Calculated properties

Formula; Space group; System; Functional; Remark; Result
gaseous GaHF; -; name: fluorohydridogallium; ωB97M-V//ωB97X-D3(BJ); -; "Ga 4p share of the orbital emptied by vertical ionization 32 %; Ga 4s share of the orbital emptied by vertical ionization 32 %; H 1s share of the orbital emptied by vertical ionization 20 %; F 2p share of the orbital emptied by vertical ionization 8 %; share of the orbital emptied by vertical ionization that lies outside the free atoms' occupied shells 7 %; root-mean-square radius of the orbital emptied by vertical ionization 1.7 Å"
gas-phase dissociative electron attachment e⁻ + Nb(NEt2)3 → Nb(NEt2)2 + NEt2⁻; -; -; PBE0-D3(BJ)//ωB97X-D3(BJ); not checked against measurements; thermochemical threshold energy at 0 K 2.54 eV
Sr/Ta co-substituted anatase TiO2 with 1 Sr and 2 Ta on the Ti sublattice per 8 f.u.; -; lowest in energy of the arrangements tried, relaxed to σij = 0, P1 space group, ideal anatase frame with a ≤ b, one domain, fixed-strain response at 0 K; DFT (LDA); "the same calculation in r2SCAN+rVV10 missed its lab check; the cell is polar, so this may be a frozen ferroelectric's response"; "mean static permittivity 35.1; static permittivity along a 34.1; static permittivity along b 48.6; static permittivity along c 22.6"
RhSi; Pnma; free-standing 0.64 nm thick (001) film, 8 atomic layers, both faces Si-terminated and cut 0.93 Å above the next Rh layer; PBEsol on rescaled r²SCAN geometries; this method missed its lab check on elements' work functions; work function 4.88 eV
Mn in fcc Cu (at the Σ3 (111)[1-10] coherent twin STGB); -; on Cu sites, solute coverage 6.02 atoms/nm²; LDA + Landauer transport; "the same calculation in r2SCAN missed its lab check on pure metals' clean boundaries; the solute hardly binds there; the solute's site lies off the boundary plane; what a magnetic solute adds depends strongly on the functional; may not be converged"; "specific resistance added to the clean boundary's 0.3 fΩ m²; specific resistance 0.325 fΩ m²; mean electron reflection probability 26.7 %; Landauer conductance per area 0.8191 ×10¹⁵ S/m²"
gaseous RuOF3; -; -; PBE0-D3(BJ); -; "dipole moment 2.30 D; HOMO energy -8.81 eV; calculated HOMO-LUMO gap 3.73 eV; zero-point energy 24.0 kJ/mol; standard entropy at 298 K 344 J/(mol K)"
S diffusion into the Al(111) surface; -; 2.0 S atoms per nm², from the lowest-energy adsorption site to the lowest-energy subsurface site at depth ≤ 2.15 Å; r²SCAN+rVV10 on rescaled rev-vdW-DF2 geometries; not checked against measurements; overall barrier (without zero-point energy) 2.75 eV
ZnInGaO4 (indium gallium zinc oxide); R3m; Er-for-In substitution; DD-RSH-CAM; "not converged with the cell's size; the carriers may be the host's own; a charge may not be stable"; "zero phonon line (electron capture at charge +1) 3.36 eV; relaxation energy (electron capture at charge +1) 1.34 eV; mean phonon energy (electron capture at charge +1) 40 meV; lower bound on the Huang Rhys factor (electron capture at charge +1) 33.6; classical barrier to nonradiative capture (electron capture at charge +1) 0.76 eV; emission peak if radiative (electron capture at charge +1) 2.02 eV"